formula  symmetry  system  functional  remark  result
trigonal SrPb2N2  P-3m1  on the lattice of SrCa2N2  r2SCAN  -  average nearest-neighbor distance ⟨dNN⟩ 2.540 Å; ⟨dNN⟩ (Pb site, 4-fold coordination) 2.694 Å
rhombohedral C3H12GaN  R3m  at 4 GPa  r2SCAN+D3(BJ)  -  theoretical VBM–CBM gap 5.82 eV
tetragonal Ti2TaNi  P4/mmm  -  MACE-MPA-0 (machine-learned potential)  doubtful: it relaxed to a cell whose proportions differ from the given one's by over 8%  Hill-averaged shear modulus GH 36.46 GPa; E_VRH 101.3 GPa; C11 193.7 GPa; C12 133.9 GPa; C13 135.6 GPa; C33 179.6 GPa
orthorhombic Ca2Zn4AlSn3  C222  -  HSEsol  -  volume per atom 21.7 Å^3/atom
orthorhombic Sr2Fe3O3S2  Pbam  -  r2SCAN  -  magnetization M 1.16 Bohr magnetons per atom
tetragonal CsRb2BiO4  I-42m  -  vdW-DF-cx  -  CBM effective mass 0.69 m0
BaLaTi2S5  P4/mmm  -  SevenNet-l3i5 (machine-learned potential)  without LO-TO splitting  top zone-centre optical mode 403 cm-1
1T-PtSe2  P-3m1  +1.5% biaxial strain in the (0001) plane  LDA  without LO-TO splitting  top zone-centre optical mode 217 cm-1
tetragonal Cs2TaOBr5  I4mm  at 1.5 GPa  HSE06  -  length of lattice vector a 7.296 Å; unit cell dimension c 10.91 Å; calculated density 4.933 g/cm^3; average nearest-neighbor distance ⟨dNN⟩ 2.643 Å; d_min(Ta–first shell) 1.733 Å; distance from Ta to its farthest first-shell neighbor 1.733 Å
hexagonal Hf6GeAs2  P-6  -  r2SCAN  -  volume per atom 19.1 Å^3/atom
triclinic ordered P2Te0.25Se2.75  P1  -  rev-vdW-DF2  -  volume per atom 24.9 Å^3/atom
monoclinic C10H2Cl2O2S2  P21/c  -  rVV10  -  theoretical direct band gap 0.699 eV